Simulation summary

With PBE+D3, we obtain for rhombohedral PbSi4C5 (R3m, no. 160) (biaxially strained by +1.2% in the (0001) plane) an orientationally averaged effective hole mass (harmonic average) of 0.634 m_0, an energy relative to the unstrained structure of 4.974 meV atom⁻¹ and an average of the two in-plane principal stresses (tension taken as positive) of 5.508 GPa.

With DFT (r2SCAN), we obtain for orthorhombic ZrSi2O6 (C222, no. 21) (pressurized to 3 GPa) (remark: doubtful) an orientationally averaged effective hole mass (harmonic average) of 1.821 m_0.

Calculations on aluminum nitride (AlN) (uniaxial strain ∥ [11-20]: -4.5%) with revPBE+D3 yield an orientationally averaged effective hole mass (harmonic average) of 0.803 m_0.

Calculations on monoclinic PbGe3SeSTe2 (Pm, no. 6) with DFT (PBE) (remark: doubtful) yield an orientationally averaged effective hole mass (harmonic average) of 0.394 m_0.

With DFT (PBEsol), we obtain for rhombohedral indium aluminum sulfide (InAlS3) (R3c, no. 161) (+2% (0001) biaxial strain, out-of-plane dimension fixed) an orientationally averaged effective hole mass (harmonic average) of 0.687 m_0.

With DFT (r2SCAN), we obtain for monoclinic indium gallium aluminum nitride (In2GaAlN4) (Pm, no. 6) (uniaxial strain ∥ [010]: -1%) an orientationally averaged effective hole mass (harmonic average) of 0.384 m_0, an energy relative to the unstrained structure of 0.918 meV atom⁻¹ and a uniaxial stress (tension positive) of -2.196 GPa.

With DFT (PBE), we obtain for orthorhombic potassium lanthanum titanium oxide (KLaTi2O6) (Amm2, no. 38) (in the unit cell of KLaHf2O6) an orientationally averaged effective hole mass (harmonic average) of 1.465 m_0.

Calculations on orthorhombic cadmium tin zinc oxide (CdSn2ZnO4) (Imm2, no. 44) (pressurized to 3 GPa) with DFT (LDA) (remark: doubtful) yield an orientationally averaged effective hole mass (harmonic average) of 0.321 m_0.

With LAK, we obtain for MgZn2S3 (Imm2) an orientationally averaged effective hole mass (harmonic average) of 0.542 m_0.

Calculations on monoclinic GeSn2N4 (P2_1/m, no. 11) (uniaxial strain ∥ [001]: +1.5%) with DFT (PBEsol) (remark: doubtful) yield an orientationally averaged effective hole mass (harmonic average) of 3.902 m_0.

Calculations on monoclinic Ge3SiO8 (C2/m, no. 12) with GLLB-SC yield an orientationally averaged effective hole mass (harmonic average) of 1.526 m_0.

With DFT (LDA), we obtain for hexagonal tungsten molybdenum sulfide (WMoS4) (P-6m2, no. 187) an orientationally averaged effective hole mass (harmonic average) of 0.669 m_0.

Calculations on monoclinic In4Al2P5Sb (Pm, no. 6) (uniaxial strain ∥ [001]: -4.5%) with DFT (PBEsol) yield an orientationally averaged effective hole mass (harmonic average) of 0.196 m_0, an energy relative to the unstrained structure of 17.13 meV atom⁻¹ and a uniaxial stress (tension positive) of -4.775 GPa.

Calculations on monoclinic YLuSi2O7 (C2, no. 5) with DFT (PBEsol) yield an orientationally averaged effective hole mass (harmonic average) of 2.574 m_0, a G_VRH of 62.33 GPa, a modulus of elasticity (Hill average) of 164.0 GPa, a Poisson's ratio (Voigt–Reuss–Hill average) of 0.316 and a longitudinal acoustic velocity (polycrystalline average) of 6.730 km s⁻¹.

With PBE+D4, we obtain for InGa3Al2N6 (P3m1) (+0.75% biaxial strain in the (0001) plane) an orientationally averaged effective hole mass (harmonic average) of 0.692 m_0.

With PW91, we obtain for tetragonal barium zirconium titanium oxide (Ba2ZrTiO6) (P4/mmm, no. 123) (biaxially strained by +1% in the (001) plane) (remark: doubtful) an orientationally averaged effective hole mass (harmonic average) of 1.285 m_0.

With DFT (PBEsol), we obtain for rhombohedral indium gallium sulfide (InGaS3) (R32, no. 155) an orientationally averaged effective hole mass (harmonic average) of 0.623 m_0.

With DFT (PBE), we obtain for monoclinic Sn2HfGeN4 (Cm, no. 8) (uniaxial strain ∥ [100]: +2.25%, transverse dimensions constant) an orientationally averaged effective hole mass (harmonic average) of 0.629 m_0, an energy relative to the unstrained structure of 3.936 meV atom⁻¹ and a uniaxial stress (tension positive) of 3.661 GPa.

With rev-vdW-DF2, we obtain for orthorhombic AlB2N3 (Fmm2, no. 42) (pressurized to 1.5 GPa) (remark: doubtful) an orientationally averaged effective hole mass (harmonic average) of 1.005 m_0.

Calculations on orthorhombic SnGeSe2 (Pmc2_1, no. 26) (+1.5% (001) biaxial strain, out-of-plane dimension fixed) with rev-vdW-DF2 yield an orientationally averaged effective hole mass (harmonic average) of 0.415 m_0, an energy relative to the unstrained structure of 2.831 meV atom⁻¹ and an average of the two in-plane principal stresses (tension taken as positive) of 1.229 GPa.

With DFT (LDA), we obtain for trigonal Sr2H3I (P-3m1, no. 164) an orientationally averaged effective hole mass (harmonic average) of 0.265 m_0.

Calculations on Rb2CaH2Cl2 (P4/mmm) with DFT (LDA) (remark: doubtful) yield an orientationally averaged effective hole mass (harmonic average) of 1.808 m_0.

With GFN1-xTB (tight binding), we obtain for monoclinic GeSi5N8 (Pm, no. 6) (uniaxial strain ∥ [100]: -2%) an orientationally averaged effective hole mass (harmonic average) of 1.867 m_0, an energy relative to the unstrained structure of 2.847 meV atom⁻¹ and a uniaxial stress (tension positive) of -3.863 GPa.

Calculations on La5AlO9 (P3m1) with DFT (PBE) (remark: doubtful) yield an orientationally averaged effective hole mass (harmonic average) of 8.236 m_0.

With PBE+D3(BJ), we obtain for SiO2 (P6222) (+2% biaxial strain in the (11-20) plane) (remark: doubtful) an orientationally averaged effective hole mass (harmonic average) of 2.607 m_0.

Calculations on tetragonal lead hafnium titanium oxide (Pb3HfTiO7) (I4mm, no. 107) with DFT (PBEsol) yield an orientationally averaged effective hole mass (harmonic average) of 0.621 m_0.

Calculations on GaAsP2S6 (P21) with rev-vdW-DF2 yield an orientationally averaged effective hole mass (harmonic average) of 0.672 m_0.

Calculations on rhombohedral aluminum indium gallium sulfide (AlInGa2S6) (R3, no. 146) (uniaxial strain ∥ [11-20]: +3%, transverse dimensions constant) with DFT (LDA) yield an orientationally averaged effective hole mass (harmonic average) of 0.597 m_0, an energy relative to the unstrained structure of 7.795 meV atom⁻¹ and a uniaxial stress (tension positive) of 4.549 GPa.

Calculations on KNaZn2F6 (Fm-3m) (+3% uniaxial strain along [001], other dimensions held) with PW91 (remark: doubtful) yield an orientationally averaged effective hole mass (harmonic average) of 1.129 m_0.

Calculations on ScTaO4 (I-4m2) with DFT (r2SCAN) yield an orientationally averaged effective hole mass (harmonic average) of 1.848 m_0.

Calculations on Y2GeSiO7 (Pm) with DFT (PBE) (remark: doubtful) yield an orientationally averaged effective hole mass (harmonic average) of 6.188 m_0.

Calculations on Sr2InPO6 (P4/mmm) with AM05 yield an orientationally averaged effective hole mass (harmonic average) of 0.617 m_0.